Formula  Space group  Case  Method  Remark  Result
NiP2  Pnnm  point defect Co(Ni), 1 in every 8 substituted  MS1  doubtful: it includes the strain energy of another functional's geometry  substitution energy E_sub -0.59 eV
Cd2Zn3S2Se3  Imm2  (100) face, 6.0-Å-thick slab  PET-OMAD-S+D3(BJ) (machine-learned potential)  -  surface formation energy 0.67 J/m^2
CaPtP  P-3m1  neutral P vacancy, 54-atom cell  HSE06  -  electronic DOS in a window of about ±0.4 eV centered on the Fermi energy 0.433 states/eV per atom
TaRu3  R-3m  -  PBEsol  -  electronic DOS in a window of about ±0.4 eV centered on the Fermi energy 1.082 states/eV per atom
Ba3GaO5  I4/mcm  -  r²SCAN+D3(BJ)  -  electronic DOS in a window of about ±0.4 eV centered on the Fermi energy 1.020 states/eV per atom
Zr4NbPd3  P4/mmm  (110) surface, 12.0 Å film  LDA  -  electronic DOS in a window of about ±0.2 eV centered on the Fermi energy 1.166 states/eV per atom
RuIr2Co2  R-3m  -  PBEsol  -  electronic DOS in a window of about ±0.2 eV centered on the Fermi energy 1.250 states/eV per atom; degree of spin polarisation around EF -10.32 %; shear modulus (VRH average) 183.8 GPa; Hill-averaged Young's modulus 458.0 GPa; second-order elastic constant C11 601.6 GPa; second-order elastic constant C12 189.8 GPa
HfW2RuO8  Cmm2  point defect N(O) (site 1 of 4), 1 in every 16 substituted  HSE06  -  electronic DOS in a window of about ±0.4 eV centered on the Fermi energy 0.133 states/eV per atom
Hf2Zr2NbN5  I4mm  (110) face, 9.0-Å-thick slab  vdW-DF3-opt1  doubtful: it includes the strain energy of another functional's geometry  surface formation energy 1.75 J/m^2
Ba3Fe2SnO9  P4/mmm  neutral O vacancy (site 4 of 4), 30-atom cell  PBEsol+DMFT  -  largest persistent d-electron local moment in the paramagnet 4.594 μ_B; maximum equal-time d-shell moment 4.636 μ_B
ScPt2In  -  (110) surface slab, around 7 Å in thickness  optB86b-vdW  doubtful  vacuum work function 4.43 eV
BiSeBr  -  two-dimensional crystal  HSE06  doubtful  E_vac − E_VBM 6.67 eV